r²SCAN predicts that monoclinic V6C5 in C2/m has a bulk modulus of 248 GPa.

PBE predicts that Co2FeMn in Fm-3m has a maximum atomic magnetic moment μ_max of 2.93 μB, a μ_0M_s of 2.24 T, a magnitude of the spin polarisation P at the Fermi energy of 63 % and a min(E_non-FM) − E_FM of 167 meV per magnetic atom.

r²SCAN gives InRh2Mg in Fm-3m a calculated bandgap of 0.00 eV.

r2SCAN+rVV10 predicts that Sr2Mn2SbAs3 in Imm2 has a cell volume per atom of 24.1 Å3/atom.

r2SCAN+rVV10 gives AgBiOI2 in P21/m a formation enthalpy of -0.75 eV per atom.

r²SCAN predicts that Pb2TiO3(CO3) in R-3 has a cell volume per atom of 15.3 Å3/atom.

r2SCAN+rVV10 gives SbAsBr5F3 in P1 a cell volume per atom of 27.5 Å3/atom.

r2SCAN+rVV10 gives LuYO2I2 in R3m a mass density of 6.67 g/cc, an E_compound − E_competing phases of 79 meV per atom and an E_coh per atom of 5.84 eV per atom.